Calculated properties

DD-RSH-CAM predicts that an O vacancy defect (Vac_{O}) in Sr4SbAsO (space group I4mm) (remark: further charges may be stable) has a transition level ε(+/2+) measured from the VBM of 0.35 eV, a transition level ε(+/2+) measured down from the CBM of 1.60 eV, a transition level ε(0/+) measured from the VBM of 1.68 eV and a transition level ε(0/+) measured down from the CBM of 0.27 eV. HSE gives a vacancy–vacancy defect pair (Vac_{O}–Vac_{O}) in α-alumina (remark: v_O–v_O(-4) may not be converged; the host may rearrange around v_O–v_O(-4)) a metastable transition level ε(4-/3-) measured from the VBM of 8.04 eV and a metastable transition level ε(4-/3-) measured down from the CBM of 0.06 eV. r²SCAN with HSE06 band edges predicts that Sb on Te's site in Sr2MgTeO6 (space group C2/m) (in the growth that favours it most) (remark: further charges may be stable) has a formation energy with the Fermi level at midgap of -0.41 eV. r²SCAN predicts that the (11-1) surface of Zr8O3N (space group C2/m) (ending in 2 Zr over 2 O) has a workfunction of 3.39 eV. r²SCAN predicts that the Cu2Sr2S3(3 1 0) surface (space group C2/m) (Cu-terminated, with Sr beneath) has a mean of the two principal surface stresses (tension positive) of 0.1 N/m. r²SCAN gives the (10-11) surface of Ba5Ga5Sn (space group P-6m2) (ending in BaGa over 2 Ba) a workfunction of 2.21 eV. HSE gives the N self-interstitial (N_{i}) in SrSi7N10 (space group Pc) a transition level ε(3-/-) measured from the VBM of 3.62 eV and a transition level ε(3-/-) measured down from the CBM of 1.71 eV. r²SCAN+rVV10 with HSE06 band edges predicts that N on Se's site in Sb2Se3 (space group C2/m) (site 4i at 0.12 0 0.96) has a transition level ε(-/0) measured from the VBM of 0.00 eV and a transition level ε(-/0) measured down from the CBM of 0.83 eV. r²SCAN with HSE06 band edges predicts that an interstitial H atom (H_{i}) in Mg2SeS (space group R-3m) (at the defect's most favorable μ limit) (remark: further charges may be stable) has a formation energy with the Fermi level at midgap of 2.06 eV. HSE gives the Sn2Pt2VSc(0 1 0) surface (space group Pmn21) (ScSn-terminated, with Pt beneath, from the bulk band edges) an electron affinity χ of 3.85 eV. HSE predicts that the Cs2GeSe3(1 1 -1) surface (space group C2/m) (Cs-terminated, with Se beneath, from the bulk band edges) has an electron affinity χ of 2.13 eV. r²SCAN+rVV10 with HSE06 band edges predicts that a Ni substitutional on Mg (Ni_{Mg}) in Al2Mg2S5 (space group P-3m1) (at the defect's most favorable μ limit) has a formation energy with the Fermi level at midgap of 0.32 eV.